Computed values

At the RPBE level, the (1 2 1) surface of orthorhombic La2AlGe2 (lanthanum aluminum germanide) in No. 71 shows a DFT-RPBE adsorption energy Ead of molecularly adsorbed N2 of -0.17 eV.

According to RPBE, the (01-12) surface of Dy2SeS in R3m has a DFT-RPBE adsorption energy Ead of molecularly adsorbed N2 of -1.27 eV.

At the RPBE level, the (01-12) surface of V5Ga2C3 in R-3m shows a DFT-RPBE adsorption energy Ead of molecularly adsorbed N2 of -0.39 eV.

According to RPBE, the (0001) surface of hexagonal Li2CuAs (lithium copper arsenide) in No. 194 has a DFT-RPBE adsorption energy Ead of molecularly adsorbed N2 of -0.16 eV.